Calculated properties

| formula | space group | method | remark | enthalpy of formation [eV atom⁻¹] |
|---|---|---|---|---|
| HfTi₃VN₅ | R3m | DFT-PBEsol | doubtful: it includes the strain energy of another functional's geometry | -2.0 |